First-principles data

* barium copper oxide BaCuO2 [No. 65], uniaxially strained by -0.8% along [010]: WC volume 14.9 Å³/atom
* intermetallic Ni3Al [No. 139]: DFT (r2SCAN) volume 11.0 Å³/atom
* Ti4AlC2Se [No. 187]: DFT (PBEsol) volume 13.4 Å³/atom
* ordered Ge0.75Sn0.25Se0.5Te0.5 [No. 99]: DFT (r2SCAN) volume 26.5 Å³/atom
* zinc-blende BeS, (001) plane strained biaxially by -1%: hybrid DFT (HSE06) volume 14.1 Å³/atom
* Mg2Au3Ag4 [C2/m]: DFT (PBEsol) volume 16.9 Å³/atom
* intermetallic La2Ag3Al [No. 69]: DFT (r2SCAN) volume 24.5 Å³/atom
* Fr2NaLiSe2 [P-4m2]: PET-MAD-S 1.6 (machine-learned potential) volume 32.7 Å³/atom
* Ba2GeTe3 [No. 164]: DFT (PBEsol) volume 36.3 Å³/atom
* tantalum boride Ta3B2 [No. 127]: r²SCAN+SOC volume 12.6 Å³/atom
* intermetallic Co3AgCu3 [No. 44]: DFT (PBEsol) volume 11.7 Å³/atom
* lead silver zinc phosphide Pb3Ag2Zn2P4 [No. 164]: DFT (PBEsol) volume 21.1 Å³/atom